Crystal; Symmetry; Functional; Debye temperature (elastic) [K]
AuLa2LiO2Se2; P-4m2; PBEsol; 267.9
YCaPS; R3m; PBEsol; 435.1
Be4ZnSe5; I-4m2; PBEsol; 402.2
Cd2SrF6; P-31m; PBEsol; 261.3
AuLa3; P4/mmm; PBEsol; 159.2
Zn5MgS3Se3; P3m1; PBEsol; 294.0
Sc3Bi2AgSe8; R3m; PBEsol; 161.9
YLiTe2; I41/amd; PBEsol; 238.4